At the GGA-PBEsol level, atomic oxygen adsorbed on the (111) surface of nickel in Fm-3m (unreconstructed, with the A step (close-packed, with a square microfacet), on the vicinal (557) surface with terraces 12.0 Å wide, one O per 7.3 Å of step, with O at the step, in an hcp hollow, bonded to 2 Ni of the step's edge and 1 Ni of the terrace) shows a magnetic moment of O of 0.1 μB.